Calculated properties

## amorphous indium zinc oxide with an atomic In:Zn ratio of 1:2, Zn atom (neighbours O at 1.87, 1.91 and 1.93 Å; nearest metal Zn at 2.79 Å; 2.8 Å from the defect) at an O vacancy (charge +2; the missing O was bonded to 4 Zn; nearest metals Zn at 2.0 Å, Zn at 2.4 Å, Zn at 2.8 Å, Zn at 2.8 Å and Zn at 3.1 Å)
r2SCAN meta-GGA results
remark: not checked against measurements; a learned potential made the glass; includes a lasting rearrangement of the glass; without the cell's charged background, about 0.2 eV higher per unit of positive charge; with the core hole its sign may differ
initial-state Zn 1s binding-energy shift (relative to its element's mean in the defect-free film): 0.99 eV
initial-state Zn 1s binding-energy shift (relative to the same atom without the defect): 1.03 eV

## SiO$_2$(101) (α-cristobalite, 4.9 single silanols/nm²), reaction O-Si(SiCl3)Cl2* + iPrOH → O-Si(SiCl3)Cl(OiPr)* + HCl (co-reactant's ligand exchange; following O-H* + Si2Cl6 → O-Si(SiCl3)Cl2* + HCl; the grafted Si is bonded to one O of the surface; SiCl3 = trichlorosilyl), slab area 1.63 nm² per cell
transition-state theory on HSE06-D3(BJ)//r2SCAN+rVV10 with a CCSD(T) cluster correction results
remark: r2SCAN+rVV10 missed its lab check on barriers; a higher saddle may lie on the way
log10 of the rate of crossing the barrier in s⁻¹ (from the gas at 1 Torr, per free site, 100 °C): 0.3
log10 of the rate of crossing the barrier in s⁻¹ (from the gas at 1 Torr, per free site, 200 °C): 0.0
log10 of the rate of crossing the barrier in s⁻¹ (from the gas at 1 Torr, per free site, 300 °C): -0.1
log10 of the rate of crossing the barrier in s⁻¹ (from the gas at 1 Torr, per free site, 400 °C): -0.2
log10 of the rate constant of crossing the barrier in s⁻¹ (from the adsorbed state, 100 °C): 2.1
log10 of the rate constant of crossing the barrier in s⁻¹ (from the adsorbed state, 200 °C): 4.1